According to PBEsol, FePt4Pd4 in I4/mmm has a density of states within about 0.4 eV of the Fermi level of 1.111 states/eV per atom, a spin polarisation near the Fermi level of -7.10 % and a largest spin moment on one atom of 3.276 μB.

According to PBEsol, a Zn dopant on a Ga site in Co7Ga in Fm-3m (1 in every 4 substituted) has a density of states within about 0.4 eV of the Fermi level of 1.384 states/eV per atom, a spin polarisation near the Fermi level of -57.26 %, a net spin moment of the cell of 40.03 μB and a largest spin moment on one atom of 1.507 μB.

According to WC, an As dopant on a Co site in A15 CoV3 (1 in every 8 substituted) (remark: doubtful: the average over energy may be far from the value at the Fermi level itself, and can even change the other way) has a density of states within about 0.4 eV of the Fermi level of 1.060 states/eV per atom.

At the r2SCAN level, a neutral N-site vacancy (next to 3 Mo and 3 Nb) in MoN4Nb3 in P-6m2 (simulation box of 32 atoms) shows a density of states within about 0.4 eV of the Fermi level of 0.330 states/eV per atom.

According to PBEsol, a Ce dopant on a La site in CaCu3La2 in P4/mmm (1 in every 8 substituted) has a density of states within about 0.4 eV of the Fermi level of 1.143 states/eV per atom.

At the PBEsol level, neutral antisite La on the Ag sublattice in AgLa3Pd2 in R-3c (simulation box of 24 atoms) shows a density of states within about 0.4 eV of the Fermi level of 0.957 states/eV per atom.

At the HSE06 level, a Ni dopant on a Mo site in gamma-molybdenum monocarbide in P-6m2 (1 in every 18 substituted) shows a density of states within about 0.4 eV of the Fermi level of 0.213 states/eV per atom.

At the optB88-vdW level, tantalum digermanide in P3_212 shows a density of states within about 0.4 eV of the Fermi level of 0.320 states/eV per atom.

According to HSE06+D3(BJ), a neutral Br-site vacancy in Br6HfTi in P-31m (simulation box of 24 atoms) has a density of states within about 0.4 eV of the Fermi level of 0.024 states/eV per atom, a spin polarisation near the Fermi level of -49.59 %, a net spin moment of the cell of 3 μB and a largest spin moment on one atom of 1.387 μB.

At the r2SCAN level, a Cd dopant on a Ca site (12-fold site) in B2Ca3GePd9 in P-3 (1 in every 9 substituted) shows a density of states within about 0.4 eV of the Fermi level of 0.323 states/eV per atom.

According to PBEsol, Pd2Sc3 in R-3 has a density of states within about 0.4 eV of the Fermi level of 1.098 states/eV per atom.

At the r2SCAN level, HfMn8Ta3 in P3m1 (remark: doubtful: the cells may be in different spin or electronic states, so their differences needn't come from the stated change) shows a density of states within about 0.4 eV of the Fermi level of 0.891 states/eV per atom and a spin polarisation near the Fermi level of -2.82 %.

According to PBEsol, FeRu2Ta in Fm-3m (remark: doubtful: two programs disagree under PBEsol) has a density of states within about 0.4 eV of the Fermi level of 0.716 states/eV per atom.

According to r2SCAN, a neutral Pt-site vacancy (site 1 of 5) in MoNbPt14 in P4/mmm (simulation box of 32 atoms) has a density of states within about 0.4 eV of the Fermi level of 0.904 states/eV per atom.

According to r2SCAN, a Pt dopant on a Fe site in Co2FeSb2Sc in Pmn2_1 (1 in every 4 substituted) has a density of states within about 0.4 eV of the Fermi level of 0.500 states/eV per atom, a spin polarisation near the Fermi level of 22.98 %, a net spin moment of the cell of 10.52 μB and a largest spin moment on one atom of 3.168 μB.

At the SG4 level, Ag5CuSn2 in Fmm2 shows a density of states within about 0.4 eV of the Fermi level of 0.275 states/eV per atom.

According to HSE06, TiNbCo6 in P-6m2 has a density of states within about 0.4 eV of the Fermi level of 0.559 states/eV per atom.

According to HSE06, Gd substituting for Mo in MoP2 in Cmc21 (1 in 12) has a density of states within about 0.4 eV of the Fermi level of 0.156 states/eV per atom, a spin polarisation near the Fermi level of -5.41 %, a net spin moment of the cell of 7.601 μB and a largest spin moment on one atom of 7.057 μB.

According to LDA, a neutral Ga-on-Zr antisite (6-fold site) in Zr4GaC3 in P63/mmc (48-atom cell) has a density of states within about 0.4 eV of the Fermi level of 0.268 states/eV per atom.

At the r2SCAN level, a neutral Ru-site vacancy in Al3CoRu2 in P4/mmm (simulation box of 24 atoms) shows a density of states within about 0.4 eV of the Fermi level of 0.570 states/eV per atom.

According to r2SCAN, Mo5TaW2 in I4/mmm has a density of states within about 0.4 eV of the Fermi level of 0.458 states/eV per atom.

At the r2SCAN level, BPd6Y2 in Fm-3m shows a density of states within about 0.4 eV of the Fermi level of 0.401 states/eV per atom.

At the r2SCAN+rVV10 level, auricupride (AuCu3) shows a density of states within about 0.4 eV of the Fermi level of 0.284 states/eV per atom.

According to HSE06, IrNiSr in Imma has a density of states within about 0.4 eV of the Fermi level of 0.474 states/eV per atom.

At the HSE06 level, a neutral Ca-site vacancy in CaGaSc in P4/nmm (simulation box of 24 atoms) shows a density of states within about 0.4 eV of the Fermi level of 0.627 states/eV per atom.

According to r2SCAN, NTi3Zr in Pm-3m has a density of states within about 0.4 eV of the Fermi level of 0.922 states/eV per atom.

At the r2SCAN level, Ag4AsSb3Se4 in Pm shows a density of states within about 0.4 eV of the Fermi level of 0.084 states/eV per atom and an energy of mixing from AgSbSe and AgAsSe in the Pnma structure of -0.870 meV/atom.

At the vdW-DF-cx level, Cu substituting for Pt in a sheet of PtPdTe3S (1 in 4) shows a density of states within about 0.4 eV of the Fermi level of 0.446 states/eV per atom.

According to optB88-vdW, an Ag dopant on an Au site in AuBi3Ca4 in P4/mmm (1 in every 4 substituted) (remark: doubtful) has a density of states within about 0.4 eV of the Fermi level of 0.343 states/eV per atom.

At the HSE06 level, aluminum diboride in P6/mmm shows a density of states within about 0.4 eV of the Fermi level of 0.095 states/eV per atom.

At the r2SCAN level, Ba4Ca5Sr4 in P-1 shows a density of states within about 0.4 eV of the Fermi level of 1.391 states/eV per atom.

According to PBEsol, a neutral Ba vacancy (4-fold site) in Ba5SbP2 in Fmmm (32-atom cell) has a density of states within about 0.4 eV of the Fermi level of 0.438 states/eV per atom.